Computed values

Er(HSO$_4$)$_3$-II; r2SCAN shifted to the HSE06 gap (remark: 4f levels left out); E$_{onset}$ (direct absorption, α = 1/μm): 8.25 eV; computed absorption edge offset above E$_g$: 0.13 eV; E$_{onset}$ (direct absorption, α = 10/μm): 8.49 eV; absorption coefficient at 589 nm from direct transitions: 0.00 per μm; η$_{max}$ of an ideal 0.5 μm thick solar cell (direct transitions only): 0.0 %
monoclinic KCaBeF$_5$ (C2/c); r2SCAN shifted to the HSE06 gap; E$_{onset}$ (direct absorption, α = 1/μm): 9.26 eV; computed absorption edge offset above E$_g$: 0.15 eV; E$_{onset}$ (direct absorption, α = 10/μm): 10.11 eV; absorption coefficient at 589 nm from direct transitions: 0.00 per μm; η$_{max}$ of an ideal 0.5 μm thick solar cell (direct transitions only): 0.0 %
CsNCl (P21/c); r2SCAN+rVV10 shifted to the HSE06 gap; E$_{onset}$ (direct absorption, α = 1/μm): 5.46 eV; computed absorption edge offset above E$_g$: 0.07 eV; E$_{onset}$ (direct absorption, α = 10/μm): 7.30 eV; absorption coefficient at 589 nm from direct transitions: 0.00 per μm; η$_{max}$ of an ideal 0.5 μm thick solar cell (direct transitions only): 0.0 %
monoclinic Cd(NO$_3$)(OH) (P2$_1$/c); r2SCAN shifted to the HSE06 gap; E$_{onset}$ (direct absorption, α = 1/μm): 5.26 eV; computed absorption edge offset above E$_g$: 0.13 eV; E$_{onset}$ (direct absorption, α = 10/μm): 5.95 eV; absorption coefficient at 589 nm from direct transitions: 0.00 per μm; η$_{max}$ of an ideal 0.5 μm thick solar cell (direct transitions only): 0.0 %
monoclinic Dy$_2$GeO$_5$ (C2/c); r2SCAN shifted to the HSE06 gap (remark: 4f levels left out); E$_{onset}$ (direct absorption, α = 1/μm): 5.96 eV; computed absorption edge offset above E$_g$: 0.20 eV; E$_{onset}$ (direct absorption, α = 10/μm): 6.79 eV; absorption coefficient at 589 nm from direct transitions: 0.00 per μm; η$_{max}$ of an ideal 0.5 μm thick solar cell (direct transitions only): 0.0 %
monoclinic RbScAs$_2$O$_7$ (P2$_1$/c); r2SCAN shifted to the HSE06 gap; E$_{onset}$ (direct absorption, α = 1/μm): 6.36 eV; computed absorption edge offset above E$_g$: 0.52 eV; E$_{onset}$ (direct absorption, α = 10/μm): 6.78 eV; absorption coefficient at 589 nm from direct transitions: 0.00 per μm; η$_{max}$ of an ideal 0.5 μm thick solar cell (direct transitions only): 0.0 %
orthorhombic Mg$_{14}$ZnMnO$_{16}$ (Pmmm); r2SCAN+U shifted to the HSE06 gap; E$_{onset}$ (direct absorption, α = 1/μm): 5.13 eV; computed absorption edge offset above E$_g$: 1.26 eV; E$_{onset}$ (direct absorption, α = 10/μm): 6.44 eV; absorption coefficient at 589 nm from direct transitions: 0.00 per μm; η$_{max}$ of an ideal 0.5 μm thick solar cell (direct transitions only): 0.0 %
Rb2NaSrCl5 (Cmc21); r2SCAN+rVV10 shifted to the HSE06 gap; E$_{onset}$ (direct absorption, α = 1/μm): 6.32 eV; computed absorption edge offset above E$_g$: 0.10 eV; E$_{onset}$ (direct absorption, α = 10/μm): 7.29 eV; absorption coefficient at 589 nm from direct transitions: 0.00 per μm; η$_{max}$ of an ideal 0.5 μm thick solar cell (direct transitions only): 0.0 %
triclinic ThP$_4$O$_{12}$ (P$\bar{1}$); r2SCAN shifted to the HSE06 gap; E$_{onset}$ (direct absorption, α = 1/μm): 7.71 eV; computed absorption edge offset above E$_g$: 0.02 eV; E$_{onset}$ (direct absorption, α = 10/μm): 7.88 eV; absorption coefficient at 589 nm from direct transitions: 0.00 per μm; η$_{max}$ of an ideal 0.5 μm thick solar cell (direct transitions only): 0.0 %
orthorhombic SrSnO3 (Pnma); r2SCAN shifted to the HSE06 gap; E$_{onset}$ (direct absorption, α = 1/μm): 4.04 eV; computed absorption edge offset above E$_g$: 0.50 eV; E$_{onset}$ (direct absorption, α = 10/μm): 4.48 eV; absorption coefficient at 589 nm from direct transitions: 0.00 per μm; η$_{max}$ of an ideal 0.5 μm thick solar cell (direct transitions only): 0.0 %
SrAgVO4 (P21/m); r2SCAN shifted to the HSE06 gap; E$_{onset}$ (direct absorption, α = 1/μm): 4.27 eV; computed absorption edge offset above E$_g$: 0.24 eV; E$_{onset}$ (direct absorption, α = 10/μm): 4.55 eV; absorption coefficient at 589 nm from direct transitions: 0.00 per μm; η$_{max}$ of an ideal 0.5 μm thick solar cell (direct transitions only): 0.0 %
orthorhombic PbLu$_2$S$_4$ (Pnma); r2SCAN shifted to the HSE06 gap; E$_{onset}$ (direct absorption, α = 1/μm): 3.41 eV; computed absorption edge offset above E$_g$: 0.56 eV; E$_{onset}$ (direct absorption, α = 10/μm): 3.72 eV; absorption coefficient at 589 nm from direct transitions: 0.00 per μm; η$_{max}$ of an ideal 0.5 μm thick solar cell (direct transitions only): 1.6 %
orthorhombic Pr$_2$NiO$_4$ (Cmce); r2SCAN+U shifted to the HSE06 gap (remark: 4f levels left out); E$_{onset}$ (direct absorption, α = 1/μm): 4.33 eV; computed absorption edge offset above E$_g$: 0.93 eV; E$_{onset}$ (direct absorption, α = 10/μm): 5.24 eV; absorption coefficient at 589 nm from direct transitions: 0.00 per μm; η$_{max}$ of an ideal 0.5 μm thick solar cell (direct transitions only): 0.0 %
Y9InSi3S21 (R3); r2SCAN shifted to the HSE06 gap; E$_{onset}$ (direct absorption, α = 1/μm): 3.38 eV; computed absorption edge offset above E$_g$: 0.38 eV; E$_{onset}$ (direct absorption, α = 10/μm): 3.79 eV; absorption coefficient at 589 nm from direct transitions: 0.00 per μm; η$_{max}$ of an ideal 0.5 μm thick solar cell (direct transitions only): 2.1 %
trigonal KLiReF$_6$ (P$\bar{3}$1c); r2SCAN shifted to the HSE06 gap; E$_{onset}$ (direct absorption, α = 1/μm): 7.93 eV; computed absorption edge offset above E$_g$: 3.74 eV; E$_{onset}$ (direct absorption, α = 10/μm): 8.01 eV; absorption coefficient at 589 nm from direct transitions: 0.00 per μm; η$_{max}$ of an ideal 0.5 μm thick solar cell (direct transitions only): 0.0 %
Sr2CdNpO6 (P21/c); r2SCAN shifted to the HSE06 gap; E$_{onset}$ (direct absorption, α = 1/μm): 4.43 eV; computed absorption edge offset above E$_g$: 0.63 eV; E$_{onset}$ (direct absorption, α = 10/μm): 4.70 eV; absorption coefficient at 589 nm from direct transitions: 0.00 per μm; η$_{max}$ of an ideal 0.5 μm thick solar cell (direct transitions only): 0.0 %